CaMg2 [I4/mmm]; r2SCAN; dNN(Mg–Mg) 3.09 Å; minimum calcium–magnesium bond distance d_min 3.46 Å
γ-Na2B4O7; r2SCAN; CBM effective mass 0.63 m0
ordered Sr0.25Ca0.75Ge0.25Si0.75 [Pmm2]; r2SCAN; heat of formation -0.62 eV per atom
YScGe2O7 [C2]; r2SCAN; K/G 2.90; longitudinal elastic wave velocity (vl) 6.64 km/s; transverse sound velocity 3.23 km/s; mean sound velocity vm 3.63 km/s; Debye temperature TD 458 K; κ_min 1.3 W/(m K)
NpB2C [R-3m]; r2SCAN; number of 6d electrons per neptunium atom in filled states 2.2; barycentre of the filled part of the Np 6d band referenced to the Fermi energy -4.28 eV; number of 5f electrons per neptunium atom in filled states 4.0; barycentre of the filled part of the Np 5f band referenced to the Fermi energy -1.15 eV; number of 2p electrons per boron atom in filled states 2.3; barycentre of the filled part of the B 2p band referenced to the Fermi energy -4.75 eV
HfNb [Imma]; r2SCAN; average Bader volume of Hf 18.3 Å3; average Bader volume of Nb 21.8 Å3
LaPdGeP [P4/nmm]; r2SCAN; real part of the dielectric constant at a wavelength of 633 nm 11; dielectric loss factor ε″ at 633 nm wavelength 7.4
SrPdWO6 [P312]; r2SCAN; K/G 2.39; longitudinal elastic wave velocity (vl) 5.05 km/s; transverse sound velocity 2.62 km/s; mean sound velocity vm 2.93 km/s; Debye temperature TD 362 K; κ_min 0.99 W/(m K)
FePt5Ag2 [I4/mmm]; r2SCAN; mean interband ε″ (800–2500 nm) 63
ZrRhSb [F-43m]; r2SCAN; bulk modulus B0 149 GPa
ScAuIn [P6_3/mmc]; r2SCAN; ε2^inter(0.5 eV) 55; ε2^inter(0.75 eV) 17; ε2^inter(1 eV) 16; ε2^inter(1.25 eV) 19; ε2^inter(1.5 eV) 22; ε2^inter(2 eV) 18
BaB2Te2S6 [P-1]; HSE06; theoretical band-gap energy 1.23 eV